DFT (r2SCAN) gives CaGeN2 (I-42d) an energy of formation of -0.80 eV per atom.
r2SCAN+rVV10 predicts that CsSmMnSe$_3$ (#63) has an energy of formation of -1.69 eV per atom.
DFT (r2SCAN) gives La$_2$O (#166) an energy of formation of -1.90 eV per atom.
DFT (r2SCAN) predicts that spinel ZnGa$_2$O$_4$ has an energy of formation of -2.01 eV per atom.
r2SCAN+U gives La$_3$FeO$_6$ (#36) an energy of formation of -3.30 eV per atom.
DFT (r2SCAN) gives NbFe$_6$Ge$_6$ (#191) an energy of formation of -0.11 eV per atom.
r2SCAN+rVV10 gives Mg$_2$ZnTe$_3$ (#9) an energy of formation of -0.85 eV per atom.
DFT (r2SCAN) predicts that elpasolite Rb$_2$NaScF$_6$ has an energy of formation of -3.59 eV per atom.
DFT (r2SCAN) predicts that Sc4In2O9 (P-3c1) has an energy of formation of -3.14 eV per atom.
DFT (r2SCAN) predicts that Li$_4$BeF$_6$ (#2) has an energy of formation of -3.20 eV per atom.
DFT (r2SCAN) predicts that CaGe$_2$ (#164) has an energy of formation of -0.54 eV per atom.
r2SCAN+rVV10 predicts that Sb$_4$Se$_3$S$_3$ (#26) has an energy of formation of -0.30 eV per atom.